Calculated properties

CuCoAuSe₃ [P2₁/c, No. 14] was studied in r2SCAN+rVV10, where its ΔHf equals -0.2 eV per atom.
HfV₆Rh [P1, No. 1] was studied in DFT (r2SCAN), where its highest magnetic moment on any atom equals 0.98 μ_B, its magnetic polarization J equals 0.01 T and its unsigned degree of spin polarisation at EF equals 0.00 %.